First-principles data

MS1 gives SrAl₂S₄ (I422) an average volume per atom of 24.2 A^3/atom.